DFT results

compound & system & method & remark & transition level above valence band of amorphous InGaZn4O7 (+1/0) [eV] & transition level below conduction band of amorphous InGaZn4O7 (+1/0) [eV] & transition level above valence band of amorphous Al2O3 (+1/0) [eV] & transition level below conduction band of amorphous Al2O3 (+1/0) [eV] \\
\hline
carbon interstitial close to the amorphous Al$_2$O$_3$/amorphous InGaZn$_4$O$_7$ interface & 0.1 Å into the amorphous Al2O3 from interface 2, bonded to 2 O + 1 Zn at charge +3, bonded to 1 Ga + 1 O + 1 Zn at charge 0 & HSE & one site in one model; one charge is only metastable; includes a wider rearrangement of the stack; this method missed its lab check & 2.82 & -0.35 & 2.92 & 2.51 \\